Simulation summary

Calculations on the (1 0 1) surface plane of AuCuIn4 [P4/mmm] (film 11.1 angstroms in thickness) with WC (remark: doubtful: it includes the strain energy of another functional's geometry) yield a specific surface energy of 0.8 J m-2.